* In in Im-3m, started as I4/mmm: LDA (VWN) N(E) within ~0.2 eV of E$_F$ 0.473 states/eV per atom, Fermi velocity averaged over the Fermi surface 14.32 10⁵ m/s